Simulation summary

Calculations on Heusler SnMnRu$_{2}$(110) (terminated by SnMnRu2 over SnMnRu2) with DFT-r2SCAN yield an isotropic surface stress f (tensile positive) of 2.9 N/m.
With DFT-r2SCAN, we obtain for Sc$_{5}$SiTe$_{4}$(110) (No. 87) (terminated by Te over Sc and Te) an isotropic surface stress f (tensile positive) of 1.2 N/m.
Calculations on vacancy-ordered double perovskite cesium hexaiodohafnate(331) (terminated by 2 I (out of CsI$_{3}$) over CsI (out of CsI$_{3}$) and Hf) with r2SCAN+rVV10 yield an isotropic surface stress f (tensile positive) of 0.0 N/m.
With DFT-r2SCAN, we obtain for SnPd$_{5}$Si(100) (No. 123) (terminated by half a layer of Pd$_{2}$Sn over Pd$_{3}$Si) an isotropic surface stress f (tensile positive) of 1.3 N/m.
Calculations on Al$_{5}$Ni$_{2}$La(100) (No. 71) (terminated by Al5Ni2La over Al5Ni2La) with DFT-r2SCAN yield an isotropic surface stress f (tensile positive) of 1.9 N/m.
With r2SCAN+rVV10, we obtain for SiTe$_{3}$(100) (No. 62) (terminated by 2 Te over Te) an isotropic surface stress f (tensile positive) of 0.3 N/m.
With r2SCAN+rVV10, we obtain for the (001) surface of AgCd2AlTe4 (I-42m) (ending in half a plane of Cd over 2 Te) an isotropic surface stress f (tensile positive) of 0.2 N/m.
Calculations on AlPd$_{5}$Ge(001) (No. 123) (terminated by half a layer of Ge over 2 Pd) with DFT-r2SCAN yield an isotropic surface stress f (tensile positive) of 0.1 N/m.
Calculations on Al$_{5}$Co$_{6}$Sc(001) (No. 65) (terminated by half a layer of ScAl$_{2}$ over 3 Co) with DFT-r2SCAN yield an isotropic surface stress f (tensile positive) of 3.0 N/m.
With DFT-r2SCAN, we obtain for the (110) surface of PrNi (Cmcm) (ending in Pr over Ni) an isotropic surface stress f (tensile positive) of 1.6 N/m.
Calculations on NiWP(10-10) (No. 189) (terminated by W over P) with DFT-r2SCAN yield an isotropic surface stress f (tensile positive) of 3.7 N/m.
With DFT-r2SCAN, we obtain for SnCu$_{3}$F$_{8}$(101) (No. 21) (terminated by CuF$_{2}$ over CuSnF$_{4}$) an isotropic surface stress f (tensile positive) of 0.0 N/m.
With DFT-r2SCAN, we obtain for IrZr(021) (No. 63) (terminated by IrZr over Zr) an isotropic surface stress f (tensile positive) of 0.9 N/m.
With DFT-r2SCAN, we obtain for Pt$_{2}$Ca$_{2}$Ge(001) (No. 15) (terminated by half a layer of Ge over Ca) an isotropic surface stress f (tensile positive) of 0.8 N/m.
With DFT-r2SCAN, we obtain for the (110) surface of BaBi2F8 (C2/m) (ending in F over BiF) an isotropic surface stress f (tensile positive) of -0.5 N/m.
With DFT-r2SCAN, we obtain for Au$_{2}$GdSi$_{2}$(001) (No. 139) (terminated by half a layer of Gd over Si) an isotropic surface stress f (tensile positive) of 1.2 N/m.
Calculations on B82 InNi$_{2}$(11-20) (terminated by InNi2 over InNi2) with DFT-r2SCAN yield an isotropic surface stress f (tensile positive) of 4.7 N/m.
Calculations on TaSe$_{4}$(100) (No. 124) (terminated by Se over Se and Ta) with DFT-r2SCAN yield an isotropic surface stress f (tensile positive) of 0.0 N/m.
With DFT-r2SCAN, we obtain for Ru$_{3}$Mo(10-10) (No. 194) (terminated by 2 Ru over MoRu) an isotropic surface stress f (tensile positive) of 2.9 N/m.
With DFT-r2SCAN, we obtain for In$_{5}$Ag$_{2}$Mg$_{4}$(10-1) (No. 10) (terminated by In over Mg) an isotropic surface stress f (tensile positive) of 0.7 N/m.
Calculations on chalcopyrite silver thioaluminate(110) (No. 122) (terminated by S over AgAl) with DFT-r2SCAN yield an isotropic surface stress f (tensile positive) of 0.5 N/m.
With DFT-r2SCAN, we obtain for Zn$_{2}$LaSrSi$_{2}$(0001) (No. 164) (terminated by half a layer of Sr over ZnSi) an isotropic surface stress f (tensile positive) of 0.0 N/m.
Calculations on the (101) facet of ruthenium dinitride (RuN$_{2}$) (No. 58) (terminated by N over Ru) with DFT-r2SCAN yield an isotropic surface stress f (tensile positive) of 0.5 N/m.
With r2SCAN+rVV10, we obtain for In$_{3}$AgAs$_{2}$S$_{2}$(001) (No. 115) (terminated by half a layer of Ag over S) an isotropic surface stress f (tensile positive) of 0.2 N/m.